Simulation summary

With r2SCAN+rVV10, we obtain for a surface N atom (bonded to 3 Si, and to Si of the adsorbate; 0.1 Å below the adsorbate-free surface's top heavy atom) beside intact adsorbed SiH(NMe2)3 on bare β-Si3N4(0001) (coverage 0.67 per nm²) (remark: the surface is metastable, as it has a lower form; at best metastable, as a reacted form is lower) a min. N-Si bond distance of 1.71 Å, a max. N-Si bond distance of 1.81 Å and a distance from surface N to the bonded Si atom of the adsorbate of 2.22 Å.